Computed values

PBE0-D3(BJ) on r2SCAN+rVV10 geometries run on a-SiO2 (normal density, bond-switching model), reaction Si-O + H2 → Si-H + H-O of one molecule with one Si-O bond, reaction at the bond whose TS lies lowest of those examined (remark: barely checked against measurements; the glass is a bond-switching model; probably about 0.2 eV too low, to judge by coupled cluster on molecules; the attacked bond doesn't fully break) finished: activation barrier (from the molecule's lowest state beside the bond) = 1.94 eV
r2SCAN+rVV10 run on otherwise clean 2×1-reconstructed Si(001) with one C atom at the closest like top site that shares no bond with the site, reaction SiH3* → SiH2* + H* (decomposition of an adsorbed fragment; the group's H moves to a surface Si atom that is three or more bonds from its site) at the two atoms of one dimer (Si-SiH3 and Si-H), A = 2.36 nm² per surface cell (remark: this method missed its lab check on barriers; a bare dimer is flat rather than buckled in some state; a lower path may exist; a spin crossing wasn't calculated; a structure isn't fully relaxed; its electronic state is in doubt) finished: activation barrier = 0.90 eV, reverse barrier = 0.40 eV
ωB97M-V//r2SCAN+rVV10 run on Cl-covered Ge(001)-2×1, reaction GeH4(g) + Cl* → GeH3* + HCl(g) (exchange with a surface group; the two bonds swap partners) at a surface Ge atom, 2.56 nm² cell (remark: not checked against measurements) finished: activation barrier (from the adsorbed state) = 1.52 eV, transition-state energy (relative to the separated reactants) = 1.36 eV, reverse barrier (from the adsorbed products) = 1.57 eV, overall barrier (largest rise from any state to a later one, desorption included) = 1.52 eV
rev-vdW-DF2//r2SCAN+rVV10 run on β-Si3N4 (0001) surface with NH2 and NH densities of 6.0 and 6.0 nm⁻², respectively, reaction N-SiHCl2* + NH2 → N-SiHCl(NH2)* + Cl (ligand's substitution by a radical; following N-H* + SiHCl3 → N-SiHCl2* + HCl; the grafted Si is bonded to one NH of the surface), A = 1.50 nm² per surface cell (remark: not checked against measurements; a barrierless path may exist; a higher saddle may lie on the way; a lower path may exist; an electron probably moves on adsorption; the surface has already gained unpaired spins) finished: activation barrier (from the adsorbed state) = 1.27 eV